Computed values

Formula & Symmetry & Functional & Energy relative to the Pm order with 33% unlike pairs [meV/atom] \\
\hline
ordered Sc$_{0.625}$Al$_{0.375}$N & P2/m, no. 10 & MACE-MPA-0 (machine-learned potential) & -1.751 \\